Computed values

r²SCAN gives Sr2MgRh4Bi3 in P-4m2 a nearest-neighbour Rh–Bi distance of 2.68 angstrom, a nearest-neighbour Mg–Rh distance of 2.70 angstrom and a nearest-neighbour Sr–Rh distance of 3.44 angstrom.
r²SCAN predicts that Co3Pt in C2/m has a shortest Co–Co bond length of 2.42 angstrom and a nearest-neighbour Co–Pt distance of 2.58 angstrom.